DFT results

* hydroxylated wurtzite ZnO(0001) surface with 5.6 OH per nm² in bridge sites, O atom (bonded to 2 H, and to Zn of the surface; donating 2 H bonds to O) of intact adsorbed H2O, at a coverage of 0.92/nm²: PBEsol ΔSCF on r2SCAN+rVV10 geometries (remark: the slab has an unscreened polarization field; the slab's own field lowers the top's lines by roughly 0.2 eV against the substrate's; a bond of the surface opens) binding energy Eb of the oxygen 1s level with respect to the vacuum level of the surface without adsorbates (calibrated to one measured line) 535.38 eV, O 1s binding energy shift relative to the substrate peak 1.85 eV
* bare Ru(0001), O atom (bonded to C and Hf, and to Ru of the surface) of intact adsorbed Hf(MeCp)2Me(OMe), coverage 0.63 per nm²: r2SCAN ΔSCF on r2SCAN+rVV10 geometries (remark: its lab check passed, but had no case like this; partly dissociated, with a bond stretched by over 18%; at best metastable, as a reacted form is lower) O 1s binding energy (referenced to the Fermi level, calibrated to one measured line) 531.74 eV
* bare (-111) surface of monoclinic ZrO2, surface O atom (bonded to 2 Zr, and to Ti of the adsorbate; 0.1 Å above the adsorbate-free surface's top heavy atom) beside intact adsorbed Ti(NMe2)4, at a coverage of 0.75/nm²: PBEsol ΔSCF on r2SCAN+rVV10 geometries (remark: its lab check passed, but had no case like this) binding energy Eb of the oxygen 1s level with respect to the vacuum level of the surface without adsorbates (calibrated to one measured line) 534.69 eV, O 1s binding energy shift relative to the substrate peak -0.65 eV
* amorphous SiO2 with 4.1 OH per nm², surface O atom (bonded to Si, and to Nb of the adsorbate; 0.2 Å below the adsorbate-free surface's top heavy atom) beside the adsorbed product of the step O-H* + O-NbF4* → (O)2NbF3* + HF (earlier: NbF5 monomer binds at O-H and loses F as HF), coverage 0.69 per nm²: r2SCAN ΔSCF on r2SCAN+rVV10 geometries (remark: its lab check passed, but had no case like this; one small patch, and a learned potential made the glass; the surface is metastable, as it has a lower form; the product may have lower forms) binding energy Eb of the oxygen 1s level with respect to the vacuum level of the surface without adsorbates (calibrated to one measured line) 538.12 eV, O 1s binding energy shift relative to the substrate peak -0.09 eV, O 1s initial-state shift vs. the substrate line 0.52 eV, final-state contribution to the O 1s core-level shift relative to the substrate peak -0.61 eV
* hydroxylated α-Al2O3(0001) (15.3 bridging OH/nm²), surface O atom (bonded to 2 Al, and to Al of the adsorbate; accepting an H bond from O; level with the adsorbate-free surface's top heavy atom) beside the adsorbed product of the step O-AlEt2* + O3 → O-AlEt(CH2CH2-OOOH)* (earlier: AlEt3 monomer binds at O-H and loses Et as C2H6), at a coverage of 0.73/nm²: PBEsol ΔSCF on r2SCAN+rVV10 geometries (remark: its lab check passed, but had no case like this; the product may have lower forms) binding energy Eb of the oxygen 1s level with respect to the vacuum level of the surface without adsorbates (calibrated to one measured line) 533.92 eV, O 1s binding energy shift relative to the substrate peak -0.42 eV
* monoclinic ZrO2(010) between TiN(001) electrodes with 5.5 more O per nm², O atom (bonded to 3 Zr at 2.10 to 2.26 Å and 1 Y at 2.25 Å; bonded to the added Y; 4.5 Å into the monoclinic ZrO2(010) from the electrode's outer plane) at Y on Zr's site (2.9 Å into the monoclinic ZrO2(010) from the electrode's outer plane) in a stack: r2SCAN ΔSCF (remark: atoms' shifts narrowly missed their lab check; one small model of the interface; the oxide's binding energies are probably too high) O 1s BE (vs. EF, calibrated to one measured line) 530.72 eV
* hydroxylated monoclinic HfO2(001), with 7.6 bridging OH per nm², O atom (bonded to H and C; donating an H bond to O) of intact adsorbed HCOOH, coverage 0.95 per nm²: PBEsol ΔSCF on r2SCAN+rVV10 geometries (remark: its lab check passed, but had no case like this; at best metastable, as a reacted form is lower) binding energy Eb of the oxygen 1s level with respect to the vacuum level of the surface without adsorbates (calibrated to one measured line) 539.07 eV, O 1s binding energy shift relative to the substrate peak 3.66 eV
* β-phase Ga2O3 (010) facet with a hydroxyl layer of 5.8 terminally bound and 5.8 bridge-bonded OH per nm², O atom (in CH3O3S; bonded to S; accepting an H bond from O; one of 2 alike) of the adsorbed product of the step OH* + MeSO3H → O3SMe* + H2O, at a coverage of 0.73/nm²: r2SCAN ΔSCF on r2SCAN+rVV10 geometries (remark: its lab check passed, but had no case like this; the product may have lower forms) binding energy Eb of the oxygen 1s level with respect to the vacuum level of the surface without adsorbates (calibrated to one measured line) 536.94 eV, O 1s binding energy shift relative to the substrate peak 1.20 eV, O 1s initial-state shift vs. the substrate line 0.02 eV, final-state contribution to the O 1s core-level shift relative to the substrate peak 1.18 eV
* amorphous Ta2O5 surface at a coverage of 4.7 OH per nm², surface O atom (bonded to H and Ta, and to Hf of the adsorbate; 0.9 Å below the adsorbate-free surface's top heavy atom) beside the adsorbed product of the step O-H* + O-Hf(NEtMe)3* → (O)2Hf(NEtMe)2* + HNEtMe (earlier: Hf(NEtMe)4 binds at O-H and loses NEtMe as HNEtMe), at a coverage of 0.79/nm²: HSE06 ΔSCF on r2SCAN+rVV10 geometries (remark: its lab check passed, but had no case like this; one small patch, and a learned potential made the glass; the surface is metastable, as it has a lower form; the product may have lower forms) binding energy Eb of the oxygen 1s level with respect to the vacuum level of the surface without adsorbates (calibrated to one measured line) 536.73 eV, O 1s binding energy shift relative to the substrate peak 1.42 eV
* clean (101) face of TiO2 in the anatase structure, surface O atom (bonded to 2 Ti, and to Ti of the adsorbate; 0.1 Å above the adsorbate-free surface's top heavy atom) beside the adsorbed product of the step Ti(OiPr)4 → Ti(OiPr)3* + OiPr*, at a coverage of 0.86/nm²: HSE06 ΔSCF on r2SCAN+rVV10 geometries (remark: its lab check passed, but had no case like this; the product may have lower forms) binding energy Eb of the oxygen 1s level with respect to the vacuum level of the surface without adsorbates (calibrated to one measured line) 536.04 eV, O 1s binding energy shift relative to the substrate peak 0.39 eV
* β-Si3N4(0001) with 6.0 OH and 6.0 NH per nm², surface O atom (bonded to Si, and to B of the adsorbate; accepting an H bond from N; level with the adsorbate-free surface's top heavy atom) beside intact adsorbed BF3, coverage 0.67 per nm²: HSE06 ΔSCF on r2SCAN+rVV10 geometries (remark: its lab check passed, but had no case like this; the surface is metastable, as it has a lower form; a bond of the surface opens) binding energy Eb of the oxygen 1s level with respect to the vacuum level of the surface without adsorbates (calibrated to one measured line) 536.85 eV
* adsorbate-free hexagonal La2O3(0001), surface O atom (bonded to 4 La; 1.1 Å below the adsorbate-free surface's top heavy atom) beside reacted SiH2I2 (split into H2ISi (on La and O) and I (on La)), at a coverage of 0.83/nm²: r2SCAN ΔSCF on r2SCAN+rVV10 geometries (remark: its lab check passed, but had no case like this; other products may be lower; a little less sure, as it converged slowly) binding energy Eb of the oxygen 1s level with respect to the vacuum level of the surface without adsorbates (calibrated to one measured line) 532.81 eV